First-principles data

At the r²SCAN level, Ag2Zn5Al [Pbam] (+3% biaxial strain in the (010) plane, other dimensions held) shows an electronic density of states near the Fermi level (within about 0.4 eV) of 0.292 states/eV per atom and an average in-plane normal stress (+ tensile, − compressive) of 4.817 GPa.

At the r²SCAN level, Zr4HfTaMo2C8 [C2/m] shows an electronic density of states near the Fermi level (within about 0.4 eV) of 0.327 states/eV per atom.

At the GGA-PBEsol level, Y₇Ir₂Te₂ [Imm2, no. 44] ((010) in-plane biaxial strain of +0.5%) shows an electronic density of states near the Fermi level (within about 0.4 eV) of 0.813 states/eV per atom, a strain energy of 0.392 meV per atom and an average in-plane normal stress (+ tensile, − compressive) of 0.578 GPa.

According to r²SCAN+rVV10, CaY₃Al₈ [R3m, no. 160] ((0001) in-plane biaxial strain of -2%) has an electronic density of states near the Fermi level (within about 0.4 eV) of 0.496 states/eV per atom.